the reaction MoO2F2(g) + 2 NH3(g) → Mo(s) + N2(g) + 2 H2O(g) + 2 HF(g) was studied in optB88-vdW//rev-vdW-DF2 (remark: this method missed its lab check, putting depositions too far uphill), where its reaction energy (electronic) equals 2.33 eV, its Gibbs reaction energy at 200 °C, all gases at 1 bar each equals 0.96 eV, its Gibbs reaction energy at 300 °C, all gases at 1 bar each equals 0.70 eV and its Gibbs reaction energy at 400 °C, all gases at 1 bar each equals 0.44 eV.

the reaction 1/2 [RuF5]2(g) + 5/2 HCHO(g) → Ru(s) + 5/2 CO(g) + 5 HF(g) was studied in rev-vdW-DF2 (remark: this method missed its lab check, putting depositions too far uphill), where its reaction energy (electronic) equals -2.44 eV, its Gibbs reaction energy at 200 °C, all gases at 1 bar each equals -5.58 eV, its Gibbs reaction energy at 300 °C, all gases at 1 bar each equals -6.21 eV and its Gibbs reaction energy at 400 °C, all gases at 1 bar each equals -6.83 eV.